Calculated properties

We ran r2SCAN+rVV10 on MnAuNbS4 [Imma] and found that its net magnetic moment is 0.00 μB/atom.
We ran DFT-r2SCAN on TaAuO4 [I212121] and found that its net magnetic moment is 0.00 μB/atom.
We ran DFT-r2SCAN on Fe2Ti3N2 [I4/mmm] and found that its net magnetic moment is 0.00 μB/atom.
We ran DFT-r2SCAN on Ir2Mg2Ca3SrO12 [Pn-3] (remark: the magnetic order is undecided) and found that its net magnetic moment is 0.00 μB/atom.
When BiNbO4 [P2/c] is calculated with r2SCAN+rVV10, the net magnetic moment is 0.00 μB/atom.
We ran DFT-r2SCAN on Zn2PdNb [P4/nmm] and found that its net magnetic moment is 0.00 μB/atom.
We ran r2SCAN+U on Mn2HfO6 [P-31m] and found that its net magnetic moment is 0.00 μB/atom.
We ran HSE06+D3 on ErH6B [Pban] (remark: 4f moments left out) and found that its net magnetic moment is 0.00 μB/atom.